Relaxed structures from a DFT study of these cases:
- an O vacancy with added N near the interface of amorphous HfO2 on amorphous SiO2 (model 2)
- an O vacancy near the interface of amorphous HfO2 on amorphous SiO2 (model 2)

They can include metastable forms and reference structures, such as a clean host or a free molecule. Learned potentials proposed many of the starting structures, and made any amorphous part.

A periodic cell (Hf40NO149Si35, charge -3), relaxed in r2SCAN:
225
Lattice="11 0 0 0 11 0 0 0 24.807" pbc="T T T"
Hf 7.748 1.854 0.301
O 4.939 9.376 0.315
O 2.387 9.924 0.294
O 7.237 8.108 0.478
Hf 1.456 0.764 0.702
O 0.764 7.787 0.789
O 8.806 3.376 0.942
Hf 6.593 4.595 1.081
O 5.315 6.225 1.179
O 4.498 3.876 1.313
Hf 8.587 9.332 1.304
Hf 10.555 4.261 1.468
Hf 4.56 1.913 1.601
O 0.295 2.248 1.643
Hf 3.346 5.565 1.582
O 8.247 0.319 1.69
O 3.337 7.639 1.835
O 6.548 2.518 1.872
Hf 5.3 8.186 1.868
O 1.546 4.532 2.135
Hf 1.75 8.78 2.273
O 0.722 10.698 2.258
O 2.783 1.37 2.526
O 7.43 5.317 2.635
O 9.761 8.559 2.576
O 6.847 9.301 2.849
O 5.303 0.541 2.954
O 10.249 5.488 3.019
Hf 7.191 0.395 3.417
Hf 0.634 1.4 3.539
O 3.262 5.658 3.645
O 1.141 7.259 3.598
O 5.418 7.15 3.892
Hf 1.268 5.185 4.026
Hf 10.103 7.316 4.048
Hf 3.607 0.024 4.127
O 2.149 9.579 4.28
O 0.054 3.208 4.429
Hf 7.171 5.573 4.522
O 10.104 0.784 4.714
O 7.558 1.89 4.717
O 8.22 7.339 4.855
O 1.967 1.178 4.987
O 4.405 1.848 5.015
O 5.531 4.411 5.003
Hf 6.368 8.627 4.972
O 7.819 10.179 4.991
O 8.291 4.24 5.32
O 10.655 8.867 5.339
O 4.868 9.993 5.3
Hf 4.24 5.969 5.401
O 0.01 5.99 5.524
O 2.454 4.478 5.613
Hf 9.416 2.658 5.655
Hf 6.051 2.607 5.933
O 6.206 6.669 6.123
Hf 1.597 8.924 6.061
Hf 9.45 10.386 6.144
Hf 2.847 2.63 6.154
O 3.021 7.443 6.233
O 6.02 0.873 7.035
O 6.268 8.91 7.028
O 2.739 10.31 6.999
O 8.91 1.102 7.115
O 4.458 3.1 7.244
O 9.989 3.817 7.241
Hf 0.054 5.569 7.428
O 0.251 10.121 7.525
Hf 4.821 10.245 7.518
O 4.373 5.665 7.635
O 8.826 9.017 7.566
O 1.793 2.099 7.743
O 7.133 3.235 7.689
Hf 7.439 7.363 7.687
O 0.974 7.552 7.802
O 9.396 6.569 8.037
O 1.833 5.047 8.244
Hf 2.981 6.84 8.338
Hf 1.699 0.201 8.669
Hf 7.309 1.218 8.681
O 6.998 5.532 8.728
Hf 10.403 8.556 8.739
Hf 5.308 4.128 8.775
O 3.958 8.618 8.803
Hf 8.69 4.263 8.929
O 3.63 0.535 9.074
O 6.095 10.568 9.091
Hf 1.505 3.44 9.54
O 10.673 4.621 9.456
O 7.118 8.037 9.49
O 5.913 2.345 9.697
O 8.814 2.41 9.663
O 0.519 1.561 9.798
O 3.551 3.418 9.935
O 1.712 9.607 10.11
O 10.236 10.013 10.197
O 8.034 0.136 10.393
O 5.171 5.318 10.448
O 2.925 6.783 10.412
O 10.734 7.429 10.425
O 8.595 5.334 10.742
Hf 9.849 0.989 10.845
Hf 4.425 1.401 10.77
Hf 3.52 8.729 10.824
Hf 6.567 9.588 10.763
Hf 6.817 6.437 10.885
O 4.638 10.367 11.222
N 1.477 4.483 11.278
O 5.339 7.971 11.297
Hf 10.676 5.393 11.389
Hf 3.415 5.04 11.609
Hf 0.274 8.968 11.697
O 2.718 1.635 11.812
O 7.947 8.068 11.784
O 9.957 3.393 11.983
O 5.934 1.315 12.164
O 0.359 0.446 12.27
O 8.632 1.354 12.724
O 2.154 9.006 12.661
O 4.731 3.93 12.763
O 6.52 5.897 12.794
O 0.36 7.047 12.764
Si 1.644 1.21 12.926
O 7.233 10.139 12.871
Si 7.1 0.773 13.044
O 9.824 9.383 13.032
Si 8.927 2.957 13.118
Si 8.32 8.871 13.106
O 7.447 3.533 13.16
O 2.797 6.01 13.307
Si 6.108 4.475 13.387
Si 1.319 6.259 13.838
O 1.202 2.447 13.889
O 0.331 4.935 13.854
O 2.397 0.23 13.999
Si 2.318 9.646 14.158
O 7.945 8.153 14.495
O 6.895 1.052 14.617
O 9.693 3.039 14.556
Si 0.252 3.506 14.609
O 3.677 9.013 14.739
O 6.029 4.519 15.026
O 1.095 9.349 15.207
O 1.338 6.83 15.381
O 8.334 5.772 15.637
Si 8.495 7.392 15.8
O 5.909 9.9 15.791
Si 6.081 0.49 15.867
O 4.601 1.154 16.019
O 10.01 7.841 16.017
Si 4.605 8.972 16.033
O 0.711 3.832 16.125
Si 0.595 8.082 16.098
Si 7.134 4.783 16.154
O 5.119 7.477 16.306
O 7.701 3.4 16.771
O 7.609 7.807 17.102
O 6.925 0.903 17.184
O 2.677 2.519 17.154
O 3.791 9.489 17.329
Si 4.114 1.872 17.397
O 6.413 5.505 17.417
Si 1.365 3.377 17.511
Si 6.19 7.087 17.461
O 0.89 8.296 17.688
Si 6.881 2.423 17.759
O 5.311 2.878 17.831
O 0.204 2.563 18.32
O 1.854 4.569 18.518
O 3.981 0.792 18.592
Si 3.593 10.243 18.744
O 5.606 7.516 18.866
Si 0.811 9.104 19.106
O 7.543 2.389 19.201
O 2.062 10.109 19.168
O 10.535 10.095 19.256
O 9.623 4.35 19.556
Si 10.602 3.052 19.749
O 4.503 9.621 19.907
Si 2.041 4.472 20.145
Si 5.221 8.227 20.245
O 8.179 10.95 20.17
Si 8.168 1.538 20.411
O 0.822 8.139 20.401
O 9.751 1.915 20.491
O 3.5 3.908 20.532
O 7.853 6.255 20.501
O 9.048 8.504 20.502
Si 9.49 10.041 20.499
O 0.883 3.447 20.665
Si 9.067 5.224 20.816
O 1.842 5.882 20.858
O 4.314 7.218 21.097
O 6.552 8.551 21.07
O 10.291 6.119 21.298
Si 7.903 7.701 21.265
Si 0.698 6.88 21.422
O 5.954 4.181 21.555
O 7.309 1.953 21.697
Si 4.387 3.972 21.892
O 10.095 10.416 21.936
O 8.554 4.223 21.973
Si 7.178 3.451 22.335
O 4.261 2.488 22.571
Si 4.307 6.885 22.697
O 3.937 5.279 22.751
O 8.222 7.583 22.838
O 0.861 7.22 22.97
O 3.918 10.78 23.107
O 5.782 7.019 23.295
O 3.451 8.116 23.338
Si 9.991 10.905 23.493
Si 4.275 1.271 23.641
O 8.797 0.972 23.694
O 0.381 0.615 23.886
O 6.862 3.305 23.898
Si 7.222 7.07 24.023
Si 3.66 9.511 24.174
Si 0.94 6.62 24.516
O 9.643 9.685 24.501
O 7.649 5.653 24.561
O 5.564 1.208 24.651
O 10.836 5.428 24.737
O 2.38 5.903 24.709
O 3.153 1.691 24.765

A periodic cell (Hf40NO149Si35, charge +4, net moment 1 μB), relaxed in r2SCAN:
225
Lattice="11 0 0 0 11 0 0 0 24.807" pbc="T T T"
O 3.223 1.645 0.008
Hf 7.774 1.782 0.229
O 7.271 8.122 0.479
O 2.392 9.855 0.488
O 4.869 9.364 0.617
Hf 1.481 0.778 0.672
O 0.82 7.593 0.657
O 8.777 3.348 1.029
Hf 6.784 4.522 1.118
O 5.433 6.158 1.224
Hf 8.735 9.311 1.214
O 4.668 3.786 1.421
Hf 10.591 4.194 1.393
Hf 3.473 5.445 1.518
Hf 4.631 1.807 1.594
O 8.338 0.231 1.673
O 0.357 2.247 1.663
Hf 5.558 8.032 1.886
O 6.642 2.203 2.012
O 3.39 7.686 2
O 1.663 4.479 2.134
Hf 1.396 8.75 2.098
O 0.629 10.711 2.224
O 10.08 8.552 2.415
O 2.834 1.209 2.544
O 7.468 5.183 2.804
O 5.237 0.304 2.939
O 10.361 5.509 2.916
O 6.949 9.249 2.87
Hf 7.199 0.462 3.315
Hf 0.674 1.385 3.546
O 3.337 5.875 3.535
O 1.188 7.342 3.657
Hf 1.335 5.241 3.923
O 5.441 7.288 3.939
Hf 10.11 7.313 3.949
O 2.316 9.63 4.052
Hf 3.656 0.15 4.23
O 0.145 3.188 4.505
O 7.627 1.938 4.723
Hf 7.345 5.506 4.68
O 10.207 0.771 4.824
O 8.275 7.359 4.769
O 2.036 1.224 4.999
O 4.452 1.911 5
Hf 6.516 8.673 5.013
O 7.878 10.25 4.965
O 5.639 4.449 5.105
O 10.669 8.882 5.252
O 4.923 9.953 5.307
O 2.641 4.559 5.407
Hf 4.329 6.044 5.351
O 10.979 5.981 5.393
O 8.526 4.279 5.588
Hf 9.541 2.586 5.752
Hf 1.653 8.881 5.775
Hf 6.114 2.574 5.943
Hf 2.877 2.741 6.092
O 6.325 6.723 6.181
O 2.997 7.407 6.153
Hf 9.47 10.354 6.188
O 2.75 10.264 6.84
O 6.022 0.874 7.049
O 6.405 9.011 7.077
O 8.898 1.09 7.163
O 4.437 3.065 7.255
Hf 10.96 5.693 7.259
O 10.297 3.666 7.548
O 0.237 10.159 7.454
Hf 4.808 10.201 7.52
O 1.695 2.061 7.576
O 4.364 5.656 7.601
O 7.129 3.3 7.749
O 0.9 7.499 7.743
O 8.956 8.875 7.674
Hf 7.418 7.418 7.815
O 1.704 4.959 7.979
O 9.213 6.268 8.011
Hf 2.89 6.772 8.264
Hf 1.676 0.147 8.524
Hf 7.244 1.282 8.715
Hf 5.367 4.157 8.683
O 3.916 8.527 8.749
O 6.953 5.572 8.87
Hf 10.588 8.68 8.879
O 3.583 0.418 8.989
Hf 0.967 3.32 9.015
Hf 8.683 4.363 8.995
O 5.977 10.675 9.194
O 6.816 8.059 9.602
O 0.438 1.477 9.688
O 5.687 2.338 9.657
O 8.768 2.469 9.685
O 3.049 3.513 9.751
O 10.691 4.764 9.761
O 1.527 9.465 9.858
O 2.679 6.664 10.291
O 10.132 10.044 10.313
O 7.992 0.162 10.37
O 5.116 5.056 10.446
O 10.541 7.469 10.524
Hf 4.462 1.067 10.735
N 2.505 4.078 10.726
Hf 3.32 8.592 10.741
Hf 6.631 9.693 10.829
Hf 9.8 1.012 10.872
O 8.473 5.422 10.911
Hf 6.64 6.434 10.913
O 4.641 10.065 11.239
Hf 10.335 5.569 11.543
O 4.835 7.451 11.494
O 2.755 1.47 11.664
O 9.929 3.377 11.93
O 7.673 8.03 11.889
Hf 0.118 9.059 11.882
O 5.985 1.136 12.049
Hf 4 5.569 12.088
O 0.369 0.345 12.211
O 2.099 9.008 12.568
O 8.604 1.33 12.723
Si 1.687 1.128 12.846
O 6.12 5.809 12.811
O 0.142 7.112 12.854
O 4.657 3.881 13.023
O 7.158 10.111 12.952
Si 7.08 0.746 13.113
Si 8.923 2.931 13.109
O 7.461 3.577 13.064
O 9.624 9.343 13.106
O 2.574 6.136 13.328
Si 8.136 8.786 13.25
O 1.208 2.451 13.64
Si 6.107 4.353 13.565
O 0.286 4.88 13.589
O 2.422 0.179 13.931
Si 1.103 6.296 13.914
Si 2.349 9.59 14.129
O 9.725 3.012 14.507
Si 0.29 3.465 14.48
O 6.82 1.141 14.619
O 7.799 7.979 14.566
O 3.682 8.936 14.711
O 6.219 4.473 15.146
O 1.07 9.26 15.075
O 1.055 6.745 15.45
O 5.908 9.896 15.698
O 8.44 5.781 15.844
Si 6.038 0.486 15.888
O 0.832 3.877 15.918
O 4.549 1.106 15.983
Si 8.445 7.416 15.96
O 9.896 8.073 16.043
Si 4.615 8.964 16.037
Si 0.496 8.132 16.123
O 5.11 7.468 16.343
Si 7.249 4.774 16.36
O 2.596 2.416 17.032
O 7.768 3.378 16.96
O 6.888 0.897 17.19
O 7.538 7.84 17.224
Si 4.058 1.861 17.346
O 3.819 9.535 17.311
Si 1.36 3.378 17.376
O 6.412 5.508 17.521
Si 6.125 7.081 17.559
O 5.251 2.9 17.72
O 0.901 8.346 17.658
Si 6.803 2.398 17.824
O 0.09 2.68 18.113
O 1.94 4.52 18.38
O 3.975 0.83 18.584
Si 3.606 10.278 18.743
O 5.496 7.479 18.95
Si 0.823 9.135 19.095
O 2.076 10.125 19.164
O 10.526 10.099 19.22
O 7.287 2.327 19.334
O 9.54 4.36 19.518
Si 10.544 3.07 19.598
O 4.525 9.679 19.918
Si 2.063 4.405 20.011
O 8.145 10.923 20.21
O 9.705 1.91 20.326
Si 5.188 8.275 20.303
Si 8.13 1.514 20.426
O 0.835 8.14 20.371
O 0.86 3.414 20.488
O 3.494 3.824 20.503
O 7.838 6.257 20.517
O 9.06 8.502 20.519
Si 9.483 10.04 20.451
O 1.872 5.839 20.682
Si 9.063 5.229 20.8
O 6.538 8.539 21.13
O 4.253 7.342 21.223
O 10.317 6.1 21.27
Si 0.749 6.816 21.289
Si 7.904 7.703 21.255
O 5.96 4.108 21.587
O 7.431 1.926 21.831
Si 4.379 3.913 21.847
O 10.139 10.439 21.881
O 8.563 4.273 22.016
Si 7.219 3.451 22.353
O 4.261 2.425 22.578
O 3.942 5.233 22.713
Si 4.338 6.83 22.746
O 8.253 7.562 22.845
O 1.029 7.07 22.865
O 3.94 10.68 23.265
O 5.824 6.872 23.381
Si 10.107 10.862 23.42
Si 4.31 1.222 23.631
O 3.537 8.008 23.59
O 0.514 0.533 23.846
O 8.958 0.942 23.786
O 6.926 3.334 23.966
Si 7.291 7.029 24.014
Si 3.679 9.437 24.325
Si 1.053 6.435 24.351
O 9.77 9.623 24.444
O 5.628 1.175 24.644
O 10.981 5.228 24.621
O 7.804 5.708 24.738
O 2.506 5.797 24.709

A periodic cell (Hf40NO149Si35, charge +2, net moment 1 μB), relaxed in r2SCAN:
225
Lattice="11 0 0 0 11 0 0 0 24.807" pbc="T T T"
O 3.146 1.669 0.016
Hf 7.719 1.769 0.278
O 7.245 8.082 0.463
O 4.969 9.419 0.459
O 2.432 9.888 0.454
Hf 1.429 0.731 0.671
O 0.768 7.63 0.69
O 8.727 3.332 1.031
Hf 6.701 4.53 1.08
O 5.376 6.173 1.168
Hf 8.669 9.28 1.224
O 4.607 3.825 1.435
Hf 10.553 4.178 1.437
Hf 4.55 1.845 1.614
Hf 3.422 5.527 1.599
O 8.266 0.207 1.685
O 0.3 2.2 1.66
Hf 5.425 8.055 1.823
O 3.396 7.742 1.944
O 6.564 2.193 2.027
O 1.592 4.47 2.136
Hf 1.573 8.682 2.115
O 0.671 10.648 2.238
O 9.922 8.518 2.465
O 2.769 1.237 2.582
O 7.422 5.211 2.726
O 5.132 0.27 2.884
O 6.843 9.221 2.861
O 10.286 5.467 2.962
Hf 7.1 0.379 3.313
Hf 0.685 1.355 3.534
O 3.298 5.659 3.64
O 1.177 7.25 3.607
O 5.437 7.188 3.935
Hf 1.294 5.157 3.976
Hf 10.123 7.292 3.967
O 2.318 9.612 4.132
Hf 3.643 0.159 4.272
O 0.058 3.166 4.432
Hf 7.255 5.499 4.605
O 7.608 1.788 4.693
O 10.237 0.734 4.83
O 8.278 7.295 4.823
O 7.913 10.153 4.916
O 2.023 1.27 5.036
O 4.496 1.888 5.015
Hf 6.508 8.601 4.981
O 5.564 4.416 5.053
O 10.713 8.848 5.27
O 4.975 9.96 5.266
O 10.958 5.938 5.446
Hf 4.279 6 5.37
O 8.237 4.082 5.493
O 2.479 4.519 5.595
Hf 9.508 2.557 5.707
Hf 6.202 2.622 5.922
Hf 1.67 8.915 5.89
Hf 9.479 10.32 6.142
Hf 2.935 2.715 6.157
O 6.311 6.656 6.179
O 3.035 7.432 6.201
O 2.822 10.347 6.844
O 6.047 0.887 7.036
O 6.424 8.946 7.028
O 8.916 1.045 7.143
O 4.536 3.072 7.254
Hf 0.059 5.602 7.314
O 10.151 3.721 7.391
O 0.325 10.123 7.443
Hf 4.885 10.206 7.481
O 4.393 5.642 7.645
O 8.985 8.874 7.635
O 1.844 2.108 7.72
O 7.183 3.253 7.766
Hf 7.489 7.357 7.75
O 0.975 7.492 7.757
O 9.349 6.31 8.066
O 1.788 4.961 8.153
Hf 2.958 6.786 8.321
Hf 1.728 0.174 8.561
Hf 7.287 1.229 8.701
Hf 5.413 4.125 8.718
O 3.955 8.573 8.74
O 7.049 5.523 8.819
Hf 10.599 8.635 8.829
Hf 8.762 4.283 8.929
O 3.63 0.399 9.088
O 6.098 10.561 9.093
Hf 1.353 3.34 9.325
O 6.935 8.017 9.54
O 0.488 1.496 9.729
O 5.802 2.304 9.677
O 8.813 2.421 9.682
O 10.787 4.647 9.764
O 3.374 3.347 9.91
O 1.551 9.487 9.901
O 10.15 10.031 10.26
O 7.973 0.15 10.437
O 5.211 5.149 10.424
O 2.767 6.78 10.364
O 10.616 7.451 10.5
Hf 3.389 8.726 10.718
Hf 4.435 1.244 10.806
N 2.689 4.133 10.838
Hf 6.612 9.637 10.783
Hf 9.82 0.988 10.861
O 8.557 5.426 10.885
Hf 6.743 6.441 10.875
O 4.695 10.212 11.239
O 4.977 7.613 11.398
Hf 10.403 5.546 11.5
O 2.699 1.475 11.744
Hf 0.159 9.046 11.829
O 9.961 3.398 11.946
O 7.753 8.051 11.859
Hf 4.003 5.663 11.995
O 0.346 0.337 12.239
O 5.914 1.288 12.175
O 2.115 9.046 12.58
O 8.595 1.374 12.713
O 6.145 5.887 12.786
O 0.181 7.117 12.848
Si 1.64 1.121 12.905
O 4.66 3.95 12.942
O 7.159 10.142 12.911
O 7.466 3.645 13.032
Si 7.075 0.776 13.1
Si 8.913 2.972 13.089
O 9.668 9.373 13.075
Si 8.174 8.838 13.207
O 2.632 6.192 13.341
Si 6.096 4.417 13.501
O 0.35 4.883 13.592
O 1.146 2.418 13.729
Si 1.151 6.309 13.901
O 2.375 0.189 14.007
Si 2.341 9.596 14.142
O 9.678 3.09 14.512
Si 0.256 3.494 14.502
O 7.823 8.055 14.543
O 6.897 1.106 14.646
O 3.699 8.959 14.69
O 6.183 4.492 15.097
O 1.095 9.239 15.124
O 1.074 6.726 15.455
O 5.911 9.903 15.734
O 8.406 5.801 15.782
Si 6.063 0.493 15.888
Si 8.44 7.435 15.918
O 4.576 1.133 15.965
O 0.774 3.896 15.957
O 9.907 8.046 16.049
Si 4.61 8.973 16.023
Si 0.506 8.1 16.139
Si 7.222 4.786 16.296
O 5.101 7.474 16.322
O 7.744 3.393 16.907
O 2.606 2.46 17.01
O 6.883 0.909 17.211
O 7.535 7.843 17.192
Si 4.059 1.875 17.325
O 3.783 9.528 17.288
Si 1.35 3.387 17.386
O 6.403 5.511 17.481
Si 6.123 7.085 17.527
O 5.246 2.907 17.734
O 0.88 8.305 17.69
Si 6.806 2.423 17.808
O 0.111 2.652 18.145
O 1.914 4.532 18.397
O 3.937 0.831 18.548
Si 3.584 10.276 18.717
O 5.49 7.478 18.918
Si 0.805 9.118 19.115
O 2.063 10.106 19.163
O 10.519 10.098 19.231
O 7.331 2.376 19.305
O 9.553 4.356 19.517
Si 10.55 3.062 19.619
O 4.525 9.685 19.876
Si 2.046 4.423 20.027
O 8.13 10.938 20.16
O 9.706 1.908 20.349
Si 5.172 8.273 20.27
Si 8.123 1.525 20.41
O 0.809 8.149 20.41
Si 9.451 10.038 20.445
O 0.861 3.414 20.513
O 3.487 3.861 20.5
O 7.821 6.245 20.492
O 9.023 8.499 20.478
O 1.834 5.851 20.7
Si 9.043 5.219 20.795
O 6.521 8.537 21.093
O 4.225 7.344 21.175
Si 7.881 7.694 21.234
O 10.282 6.104 21.273
Si 0.714 6.821 21.33
O 5.934 4.123 21.601
O 7.389 1.922 21.793
Si 4.35 3.95 21.864
O 10.064 10.427 21.89
O 8.538 4.25 21.994
Si 7.19 3.437 22.354
O 4.199 2.477 22.595
O 3.898 5.275 22.706
Si 4.298 6.87 22.721
O 8.226 7.557 22.817
O 0.976 7.061 22.902
O 3.894 10.743 23.207
O 5.791 6.921 23.322
Si 10.026 10.843 23.44
O 3.498 8.062 23.523
Si 4.245 1.266 23.645
O 0.433 0.522 23.849
O 8.862 0.912 23.79
O 6.893 3.299 23.951
Si 7.25 7.03 23.988
Si 3.704 9.483 24.278
Si 1.004 6.45 24.411
O 9.713 9.596 24.445
O 7.722 5.666 24.647
O 5.551 1.223 24.657
O 10.919 5.252 24.674
O 2.459 5.824 24.752

A periodic cell (Hf40NO149Si35, charge +3), relaxed in r2SCAN:
225
Lattice="11 0 0 0 11 0 0 0 24.807" pbc="T T T"
Hf 7.769 1.813 0.23
O 2.443 9.91 0.416
O 7.267 8.157 0.47
O 4.978 9.495 0.514
Hf 1.497 0.794 0.672
O 0.801 7.593 0.675
O 8.802 3.353 1.006
Hf 6.771 4.551 1.128
O 5.457 6.205 1.241
Hf 8.742 9.338 1.158
O 4.661 3.854 1.417
Hf 10.606 4.217 1.394
Hf 4.629 1.881 1.565
Hf 3.479 5.557 1.569
O 8.321 0.242 1.676
O 0.35 2.248 1.679
Hf 5.458 8.105 1.848
O 3.416 7.752 1.894
O 6.641 2.255 1.984
Hf 1.607 8.714 2.036
O 1.637 4.521 2.121
O 0.707 10.688 2.222
O 9.979 8.567 2.419
O 2.843 1.265 2.525
O 7.478 5.129 2.824
O 5.24 0.371 2.907
O 10.36 5.529 2.925
O 6.84 9.289 2.91
Hf 7.194 0.444 3.323
Hf 0.661 1.359 3.535
O 3.339 5.697 3.611
O 1.229 7.366 3.7
Hf 10.126 7.334 3.917
Hf 1.342 5.193 3.958
O 5.397 7.272 3.959
O 2.421 9.607 3.98
Hf 3.677 0.182 4.184
O 0.143 3.173 4.509
O 7.624 1.947 4.729
Hf 7.38 5.494 4.689
O 8.278 7.362 4.737
O 10.19 0.76 4.821
O 2.028 1.174 4.991
O 4.442 1.912 5.005
Hf 6.488 8.651 4.999
O 7.854 10.242 4.979
O 5.679 4.414 5.127
Hf 4.331 5.973 5.332
O 10.701 8.901 5.271
O 4.9 9.978 5.308
O 10.992 6.001 5.399
O 2.553 4.497 5.519
O 8.583 4.302 5.62
Hf 1.705 8.77 5.613
Hf 9.534 2.575 5.758
Hf 6.101 2.545 5.954
Hf 2.853 2.686 6.123
O 6.352 6.679 6.18
O 3.008 7.328 6.156
Hf 9.46 10.345 6.189
O 2.653 10.142 6.859
O 5.995 0.838 7.056
O 6.323 8.958 7.083
O 8.861 1.083 7.158
O 4.425 3.04 7.268
Hf 10.94 5.667 7.255
Hf 4.756 10.171 7.508
O 1.674 2.019 7.607
O 10.29 3.643 7.576
O 4.363 5.63 7.641
O 8.893 8.843 7.645
O 0.08 10.212 7.591
O 7.12 3.268 7.755
Hf 7.386 7.385 7.811
O 0.871 7.484 7.756
O 1.673 4.962 8.024
O 9.217 6.273 8.047
Hf 2.866 6.743 8.253
Hf 1.627 0.093 8.533
Hf 7.225 1.246 8.708
Hf 5.362 4.133 8.689
O 3.885 8.488 8.774
O 6.956 5.541 8.876
Hf 10.523 8.633 8.853
O 3.555 0.385 8.966
Hf 8.684 4.327 9.006
Hf 0.985 3.309 9.06
O 5.936 10.648 9.201
O 6.787 8.028 9.608
O 0.418 1.461 9.713
O 5.665 2.297 9.655
O 8.74 2.438 9.705
O 3.065 3.575 9.707
O 10.671 4.725 9.791
O 1.506 9.428 9.908
O 2.668 6.587 10.306
O 10.101 10 10.326
O 7.968 0.124 10.358
O 5.143 5.002 10.474
O 10.521 7.44 10.539
Hf 4.453 1.013 10.702
N 2.519 4.101 10.698
Hf 3.307 8.539 10.751
Hf 6.612 9.66 10.823
Hf 9.787 0.966 10.865
O 8.46 5.392 10.928
Hf 6.635 6.401 10.919
O 4.615 10.02 11.248
O 4.821 7.403 11.505
O 2.746 1.483 11.627
Hf 10.319 5.551 11.554
O 7.67 8.008 11.888
Hf 0.124 9.025 11.858
O 5.963 1.102 12.041
O 9.922 3.367 11.951
Hf 3.99 5.52 12.085
O 0.369 0.329 12.207
O 2.097 8.971 12.584
O 8.592 1.306 12.715
Si 1.69 1.119 12.817
O 6.129 5.783 12.822
O 0.143 7.096 12.867
O 7.152 10.09 12.949
Si 7.067 0.724 13.098
Si 8.921 2.901 13.121
O 7.459 3.546 13.104
O 4.655 3.855 13.058
O 9.63 9.328 13.097
Si 8.144 8.774 13.237
O 2.571 6.095 13.339
O 1.222 2.441 13.626
Si 6.106 4.338 13.583
O 0.272 4.867 13.609
O 2.442 0.169 13.893
Si 1.103 6.278 13.921
Si 2.355 9.584 14.123
O 9.736 2.962 14.515
Si 0.295 3.44 14.472
O 6.811 1.128 14.606
O 7.806 7.976 14.562
O 3.689 8.937 14.715
O 1.09 9.274 15.097
O 6.218 4.483 15.166
O 1.067 6.748 15.455
O 5.912 9.896 15.711
O 8.455 5.784 15.844
Si 6.04 0.487 15.883
O 0.848 3.853 15.908
O 4.552 1.11 15.986
Si 8.461 7.42 15.95
O 9.91 8.078 16.036
Si 4.62 8.961 16.041
Si 0.509 8.137 16.126
O 5.124 7.467 16.347
Si 7.261 4.783 16.364
O 7.783 3.386 16.958
O 2.602 2.41 17.065
O 6.898 0.906 17.178
O 7.558 7.85 17.216
O 3.823 9.528 17.318
Si 4.072 1.863 17.354
Si 1.367 3.384 17.376
O 6.437 5.52 17.535
Si 6.147 7.093 17.559
O 5.264 2.906 17.715
O 0.899 8.346 17.669
Si 6.817 2.405 17.817
O 0.092 2.702 18.119
O 1.942 4.545 18.36
O 4.011 0.826 18.587
Si 3.61 10.282 18.744
O 5.527 7.512 18.945
Si 0.824 9.157 19.095
O 2.071 10.159 19.139
O 10.523 10.116 19.212
O 7.301 2.34 19.325
O 9.552 4.398 19.516
Si 10.553 3.106 19.602
O 4.505 9.676 19.931
Si 2.075 4.446 19.992
O 8.161 10.957 20.226
O 9.715 1.95 20.335
Si 5.202 8.285 20.307
Si 8.142 1.548 20.436
O 0.848 8.184 20.387
O 0.877 3.453 20.48
O 3.512 3.877 20.472
O 7.853 6.298 20.51
O 9.07 8.539 20.546
Si 9.5 10.073 20.464
O 1.875 5.883 20.651
Si 9.074 5.269 20.799
O 6.546 8.571 21.136
O 4.284 7.325 21.208
O 10.33 6.138 21.266
Si 0.764 6.851 21.297
Si 7.911 7.734 21.272
O 5.968 4.155 21.576
O 7.435 1.974 21.826
Si 4.384 3.958 21.83
O 10.182 10.487 21.872
O 8.571 4.312 22.009
Si 7.222 3.498 22.354
O 4.256 2.471 22.542
O 3.929 5.26 22.703
Si 4.354 6.848 22.748
O 1.053 7.085 22.871
O 8.257 7.575 22.855
O 3.959 10.745 23.193
O 5.843 6.852 23.376
Si 10.118 10.89 23.421
Si 4.309 1.276 23.603
O 3.588 8.065 23.553
O 8.911 0.906 23.779
O 0.493 0.616 23.853
O 6.936 3.381 23.96
Si 7.298 7.045 24.036
Si 3.753 9.505 24.277
Si 1.067 6.444 24.363
O 9.835 9.622 24.418
O 5.624 1.252 24.613
O 10.994 5.233 24.605
O 2.525 5.833 24.719
O 3.219 1.689 24.785
O 7.828 5.735 24.764
